DFT results

Bi-doped GaN (P63mc, 2.78% of N sites substituted, 1.2×10²¹ cm⁻³), neutral dopants on a regular lattice, r2SCAN cell of the dopant-free crystal, SOC off; LAK on r2SCAN geometries (remark: not checked against measurements); calculated first moment of the Bi p gap-state energy referenced to the VBM 1.15 eV; calculated bottom of the Bi p level in the gap, above the valence band edge 0.76 eV; calculated E_top − E_VBM of the Bi p level in the gap 1.63 eV; filling fraction of the gap level with Bi p character 100 %; Bi share of the in-gap Bi p level 34 %